Simulation summary

Calculations on La<sub>2</sub>Cu<sub>5</sub>Al<sub>12</sub> (space group R-3m, #166) with r²SCAN yield a reflectance (450 nm) of 66 %, a reflectance (550 nm) of 69 %, a reflectance (633 nm) of 72 % and a reflectance (650 nm) of 72 %.
With r2SCAN+rVV10, we obtain for Y6AlTe5 (space group C2/m) a reflectance (450 nm) of 25 %, a reflectance (550 nm) of 33 %, a reflectance (633 nm) of 32 % and a reflectance (650 nm) of 32 %.